Computed values

cubic yttrium sesquioxide [Ia3̄], H-F pair (Hᵢ–F(O)), q = 0 by r²SCAN → Q_Y (Bader, single atom at r = 0.5 Å from the defect centre) 2.18 e, Q_O (Bader, single atom at r = 1.9 Å from the defect centre) -1.45 e, Q_O (Bader, single atom at r = 2.2 Å from the defect centre) -1.45 e, Q_O (Bader, single atom at r = 2.7 Å from the defect centre) -1.44 e, Q_Y (Bader, single atom at r = 3.6 Å from the defect centre) 2.20 e, Q_Y (Bader, single atom at r = 3.7 Å from the defect centre) 2.21 e